{"formula": "pseudomorphic zinc on aluminum (110)", "xc": "rev-vdW-DF2", "remark": "the same calculation in r2SCAN+rVV10 missed its lab check on wetting; two layers have merged into one denser, buckled layer", "energy per atom to add monolayer 3 from the unstrained bulk metal [eV]": -0.04}
{"formula": "quartz (silica)", "sg": "P3221", "case": "B-As pair (B(Si)–As(Si)), charge -1, spin 1/2, about C1 symmetry, nucleus: O with 1 Si at 1.61 Å and 1 As at 1.76 Å, 1.76 Å from the atom with the most spin", "xc": "r2SCAN on HSE06 geometries", "remark": "this charge is never the stable one; in a test radical the isotropic part was over 25% off the all-electron value", "isotropic ¹⁷O hyperfine coupling a [MHz]": -22.0, "axial ¹⁷O hyperfine coupling b (A∥ = a + 2b) [MHz]": -4.93}
{"formula": "Σ73 (830)[001] symmetric tilt grain boundary in fcc Cu", "xc": "RPBE", "remark": "not checked against measurements", "work of separation [J/m²]": 1.92}
{"formula": "reaction [Hg(H2O)6]²⁺ + C2H8N2 ⇌ [Hg(C2H8N2)(H2O)4]²⁺ + 2 H2O in aqueous solution", "case": "ligand, in any protonation state: ethylenediamine", "xc": "r2SCAN-D4/SMD//B3LYP-D4 with 12 explicit outer waters", "remark": "the same calculation in ωB97M-V/SMD missed its lab check; the method's mean absolute error on like measurements is 1.9 log units; a structure keeps a stray imaginary mode", "log10 of the binding constant at 25 °C": 12.6}
{"formula": "O vacancy near the amorphous SiO2/β-Ga2O3(-201) interface", "case": "a-SiO2 side, 1.4 Å from interface 1, site with 2 Si nearest neighbors", "xc": "DFT-HSE06", "remark": "one site in one model; a metastable level; not converged with the cell's size; this method missed its lab check; includes rebonding", "mass-weighted displacement ΔQ between the charge states (+2/+1) [amu^½ Å]": 17.5}
{"formula": "interstitial F at the (011) twin boundary in MnP-type NiSi", "case": "1.51 solute atoms per nm²", "xc": "r2SCAN + Landauer transport", "remark": "this method missed its lab check on pure metals' clean boundaries; may not be converged", "specific resistance added to the clean boundary's [fΩ m²]": 0.48, "specific resistance [fΩ m²]": 2.32, "mean electron reflection probability [%]": 56.7, "Landauer conductance per area [×10¹⁵ S/m²]": 0.2440}
{"formula": "a-InGaZnO (In:Ga:Zn = 3:1:1)", "case": "O atom (bonded to 1 In and 2 Ga; 3.19 Å from the defect) at an O vacancy holding one H (charge -1; as H on metal; the missing O was bonded to 3 In and 1 Ga; nearest metals Ga at 1.7 Å, In at 2.4 Å, In at 2.6 Å, In at 2.9 Å and In at 3.4 Å)", "xc": "LAK on r2SCAN geometries", "remark": "such values missed their lab check; a learned potential made the glass; it may ionize in a larger cell; metals trap two of the electrons, and in HSE06 such forms are almost never as stable as charge +1; includes a lasting rearrangement of the glass", "quadrupole coupling C_Q of ¹⁷O [MHz]": 4.65}
{"formula": "monoclinic ZrO2", "sg": "P21/c", "case": "interstitial C, charge -1, spin 1/2, about C1 symmetry, nucleus: Zr with 7 O at 2.05 to 2.34 Å and 1 C at 2.47 Å, 2.47 Å from the atom with the most spin", "xc": "DD-PBE0 on HSE06 geometries", "remark": "this charge is never the stable one", "quadrupole coupling eQVzz/h of ⁹¹Zr [MHz]": -27.3, "net spin on the atom (in its Voronoi cell) [electrons]": 0.104}
{"formula": "Σ9 (110)/(-7-78)[1-10] asymmetric tilt grain boundary in bcc Mo", "xc": "r2SCAN + Landauer transport", "remark": "this method missed its lab check; may not be converged", "specific resistance [fΩ m²]": 1.02, "mean electron reflection probability (incident from the (110) grain) [%]": 53.7, "mean electron reflection probability (incident from the (-7-78) grain) [%]": 55.6, "Landauer conductance per area [×10¹⁵ S/m²]": 0.5362}
{"formula": "wurtzite GaN with Sc on 41.7% of the cation sites", "case": "(0001) film at +2% biaxial strain, one quasi-random Ga28Sc20N48 cell, uniform polarization reversal through the layered hexagonal structure", "xc": "DFT-r2SCAN", "remark": "not checked against measurements", "switching barrier [meV per formula unit]": 167.7, "energy of the reversed state relative to the start, with the dopants left in place [meV per formula unit]": -1.3}
{"formula": "Mo(NtBu)2(NMe2)2 adsorbed on Ru(0001), with a quarter layer of O in hcp hollows (2×2)", "case": "adsorbed without dissociation, 0.57/nm²", "xc": "vdW-DF2", "remark": "not checked against measurements", "adsorption energy (negative if bound) [eV]": -1.42}
{"formula": "L21 Pd2ScAl", "xc": "DFT-r2SCAN", "remark": "not checked against measurements; the lattice has imaginary phonons at 295 K in one or more functionals", "share of the projected density of states at the Fermi level (Sc s orbitals) [%]": 1, "share of the projected density of states at the Fermi level (Sc p orbitals) [%]": 1, "share of the projected density of states at the Fermi level (Sc d orbitals) [%]": 32, "share of the projected density of states at the Fermi level (Al s orbitals) [%]": 3, "share of the projected density of states at the Fermi level (Al p orbitals) [%]": 26, "share of the projected density of states at the Fermi level (Pd s orbitals) [%]": 5}
{"formula": "a-Al2O3 with an OH site density of 7.2 sites/nm²", "case": "Mo(CO)6 adsorbed on a full inhibitor layer of pivalic acid (bound by tBuCOOH + OH* → C5H9O2* + H2O; 3.6 per nm²), less one molecule per cell,, 10 Pa gas pressure, 1.11 nm² cell", "xc": "transition-state theory on r2SCAN+rVV10", "remark": "not checked against measurements; one patch of a glass that a learned potential made; the slab has a lower form; with estimated vibrations", "log10 of the equilibrium fractional coverage by the intact molecule, ignoring reactions (250 °C)": -8.4}
{"formula": "gas-phase dissociative ionization e⁻ + AlH2(NHtBu) → AlH(NHtBu) + H⁺ + 2 e⁻", "xc": "CCSD(T)//ωB97X-D3(BJ)", "remark": "not checked against measurements", "thermochemical threshold energy at 0 K [eV]": 17.24}
{"formula": "wurtzite gallium nitride", "sg": "P63mc", "case": "vacancy-Sn pair (V(Ga)–Sn(Ga)), charge -1, spin 1/2, about C1 symmetry, nucleus: Ga with 4 N at 1.92 to 1.95 Å, 1.93 Å from the atom with the most spin", "xc": "PBEsol on HSE06 geometries", "quadrupole coupling eQVzz/h of ⁶⁹Ga [MHz]": -13.6, "net spin on the atom (in its Voronoi cell) [electrons]": 0.000}
{"formula": "3C-silicon carbide", "sg": "F-43m", "case": "Ir incorporated on the C sublattice (Ir(C))", "xc": "r2SCAN with HSE06 band edges + a hydrogenic model with r2SCAN's band mass", "remark": "spin-orbit coupling matters here, and is left out; less sure for a partly filled d or f shell", "transition level above valence band (+1/0) [eV]": 2.19, "transition level below conduction band (+1/0) [eV]": 0.04}
{"formula": "otherwise H-covered Si(110)", "case": "reaction BH3(g) → BH2* + H* (dissociative adsorption) at two bonded surface atoms (bare Si and bare Si), 1.25 nm² cell", "xc": "rev-vdW-DF2//r2SCAN+rVV10", "remark": "not checked against measurements", "reaction energy (from the separated reactants to the product) [eV]": -2.01}
{"formula": "gaseous NCl2⁺", "case": "singlet, cation of: nitrogen dichloride", "xc": "B2GP-PLYP-D3(BJ)//ωB97X-D3(BJ)", "electronic energy of the triplet relative to the singlet [eV]": 0.55}
{"formula": "glassy Ga2O3", "case": "O atom (bonded to 3 Ga; 3.64 Å from the defect) at an O vacancy (charge +2; the missing O was bonded to 3 Ga; nearest metals Ga at 2.6 Å, Ga at 2.8 Å, Ga at 2.8 Å, Ga at 3.0 Å and Ga at 3.2 Å)", "xc": "HSE06 on r2SCAN geometries", "remark": "such values missed their lab check; a learned potential made the glass", "quadrupole coupling C_Q of ¹⁷O [MHz]": 4.81}
{"formula": "splitting of CCHCHCHCCHCHC* into CHCHCHC* and CCHCHC* on the (111) face of rhodium with preadsorbed nitrogen at 4.0 × 10¹⁴ cm⁻²", "case": "1.01 nm² surface supercell", "xc": "optB88-vdW//rev-vdW-DF2", "remark": "the same calculation in rev-vdW-DF2 missed its lab check on clean surfaces' barriers; the layer rearranges into a higher form than its reference, and a lower one may exist", "activation barrier from the adsorbed reactant [eV]": 1.38, "reverse activation barrier from the separately adsorbed products [eV]": 0.86, "energy of the transition state less that on the clean surface, both relative to the gas [eV]": 1.00}
{"formula": "interstitial H in a stack of orthorhombic Hf0.5Zr0.5O2 between TiN(111) electrodes", "case": "8.0 Å from the electrode's outer plane at interface 1, in the orthorhombic Hf0.5Zr0.5O2, 6.3×10¹³ per cm²", "xc": "LAK", "remark": "one site in one model", "number of Bader electrons that the electrode gains from the defect": 0.11, "Bader charge of the H atom [e]": -0.59}
{"formula": "two-atom system of uncharged Ar and Mn in free space", "case": "CM-frame energies, classical scattering off the repulsive wall of the lowest electronic state found", "xc": "scalar-relativistic LDA", "remark": "not checked against measurements", "momentum-transfer cross section (at 100 eV) [Å²]": 3.13, "momentum-transfer cross section (at 300 eV) [Å²]": 1.82, "momentum-transfer cross section (at 1000 eV) [Å²]": 0.940, "momentum-transfer cross section (at 3000 eV) [Å²]": 0.440}
{"formula": "clean a-InGaZnO4 slab", "case": "F atom (in ClF2; bonded to Cl, and to In of the surface) of reacted ClF3 (split into ClF2 (on In and O) and F (on Zn)), adsorbate coverage of 0.86 per nm²", "xc": "r2SCAN+rVV10", "remark": "one small patch, and a learned potential made the glass; other products may be lower", "bond length F-Cl [Å]": 1.96, "bond length F-In (to the surface) [Å]": 2.16, "height above the adsorbate-free surface's top heavy atom [Å]": 0.5}
{"formula": "amorphous In2O3 capped with amorphous HfO2", "case": "In atom (bonded to 5 O at 2.12 to 2.27 Å; 5.0 Å into the amorphous In2O3 from the interface) in a stack", "xc": "PBEsol ΔSCF on HSE06 geometries", "remark": "atoms' shifts narrowly missed their lab check; one small model of the interface", "core-level In 3d binding-energy shift (relative to the mean line inside the amorphous In2O3) [eV]": 0.30, "initial-state part of the In 3d shift (relative to the mean line inside the amorphous In2O3) [eV]": 0.31, "final-state (screening) part of the In 3d shift (relative to the mean line inside the amorphous In2O3) [eV]": -0.01}